Computed values

Crystal  System  Functional  Remark  Ionic polarization P_ion (nominal charges) [μC/cm2]
perovskite KTaO3  (110) film at +2% biaxial strain, space group Cmm2, pseudocubic axes a ≤ b  DFT (LDA)  not checked against measurements; the cell is polar, so this may be a frozen ferroelectric's response; the soft mode is very sensitive to the pseudopotentials  13.3
perovskite BaTiO3:La,Li (1 La_Ba + 1 Li_Ba per 8 f.u.)  lowest-energy configuration found, zero stress, space group P4mm, pseudocubic axes with a ≤ b ≤ c  DFT (LDA)  not checked against measurements; the cell is polar, so this may be a frozen ferroelectric's response; includes local shifts around the defects  22.8
a (111) superlattice of perovskite BaTiO3 and BaZrO3  2 and 2 cation planes in turn, stress-free, space group R-3m, pseudocubic axes a ≤ b ≤ c  DFT (LDA)  not checked against measurements; functionals disagree on whether it's polar  0.0
Ruddlesden-Popper Ba4Ti3O10  (001) film at +2% biaxial strain, space group Fmm2, the ideal Ruddlesden-Popper cell's axes a ≤ b  DFT (LDA)  not checked against measurements; the cell is polar, so this may be a frozen ferroelectric's response  20.2
perovskite BaTiO3 with Ba partly replaced by 1 Bi and 1 K in 8 formula units  lowest-energy config. found, stress = 0, SG Cm, pseudocubic a ≤ b ≤ c  DFT-PBEsol  not checked against measurements; functionals give different space groups; the cell is polar, so this may be a frozen ferroelectric's response; includes local shifts around the defects  34.8
Zn/Sb co-substituted anatase TiO2 with 4 Zn and 8 Sb on the Ti sublattice per 12 f.u.  configuration: lowest energy found, stress: zero, space group: Cm, axes: ideal anatase with a ≤ b  DFT (LDA)  not checked against measurements; includes local shifts around the defects  2.1
a (110) superlattice of perovskite SrTiO3 and SrHfO3  3 and 1 cation planes in turn, stress-free, space group P21, pseudocubic axes a ≤ b  r2SCAN+rVV10  not checked against measurements; the cell is polar, so this may be a frozen ferroelectric's response; omits the quantum motion that keeps real SrTiO3 non-polar  14.6
perovskite-type PbTiO3 in which zirconium replaces 4 of the titanium atoms in 8 formula units  disorder modeled by one SQS, zero external stress, Cc space group, a ≤ b ≤ c in pseudocubic notation  DFT-PBEsol  not checked against measurements; the cell is polar, so this may be a frozen ferroelectric's response; includes local shifts around the defects  45.7